Simulation summary

Task: estimate the TASK result for a (10-10)-oriented Rb2LiCrI6 surface [P-3m1] (film thickness 20.5 Å).
Answer: net magnetization 0.30 μB/atom

Q: What does PET-MAD-S 1.6 (machine-learned potential) give for HfTiCu [P4/mmm]?
A: The wavenumber of the lowest-lying optical phonon at the Brillouin zone centre (negative if imaginary) is 74.76 cm-1.